Calculations on WC-type molybdenum monocarbide with r2SCAN yield a theoretical bandgap energy of 0.00 eV. In the lab, MoC (phase not stated) shows a band gap of 0 eV (a metal, no gap).